{"formula": "Ag3AsO4", "sg": "R3c", "xc": "r2SCAN + spin-orbit coupling", "remark": "The undoped crystal's own electrons and holes change the coefficient by 10 μV/K or more up to 10¹⁸ per cm³ at 300 K, up to 10²⁰ at 600 K and up to 10²⁰ at 900 K, and the second set's often at heavier doping and lower temperature too. Those values, of which some even have their sign reversed, hang on the gap, and on giving electrons and holes the same relaxation time. r2SCAN usually makes a gap too narrow. HSE06 gives these bands a gap of 1.40 eV", "300 K conductivity-to-relaxation-time ratio (undoped) [×10¹⁸ per Ω m s]": 0.0029, "600 K conductivity-to-relaxation-time ratio (undoped) [×10¹⁸ per Ω m s]": 0.30, "900 K conductivity-to-relaxation-time ratio (undoped) [×10¹⁸ per Ω m s]": 1.7}
{"formula": "InAsS4", "sg": "No. 82", "case": "conduction electrons", "xc": "HSE06 + spin-orbit coupling", "thermopower at 300 K for a doping level of 1e+18 cm⁻³ [uV/K]": -465, "thermopower at 300 K for a doping level of 1e+19 cm⁻³ [uV/K]": -271, "thermopower at 300 K for a doping level of 1e+20 cm⁻³ [uV/K]": -104, "thermopower at 300 K for a doping level of 1e+21 cm⁻³ [uV/K]": -32}
{"formula": "chalcopyrite MgGeSb2", "case": "at a temperature of 600 K", "xc": "r2SCAN+rVV10", "median free path ℓ of the phonons that carry heat [nm]": 73, "v_median of heat-carrying phonons [km s⁻¹]": 1.9, "median phonon lifetime (heat-carrying modes) [ps]": 36}
{"formula": "argyrodite Li6O5PCl", "xc": "DFT-r2SCAN", "energy above hull (E_hull) [meV atom⁻¹]": 5, "cohesive energy [eV per atom]": 4.54, "mass per unit volume [g/cm^3]": 2.26}